Simulation summary

r²SCAN gives Mg3PtIn3Ge2 (P-62m, No. 189) a Pt-5d N(EF) per eV per Pt atom of 0.040, an In-5s N(EF) per eV per In atom of 0.028, an In-5p N(EF) per eV per In atom of 0.13, a Ge-4s N(EF) per eV per Ge atom of 0.007 and a Ge-4p N(EF) per eV per Ge atom of 0.34.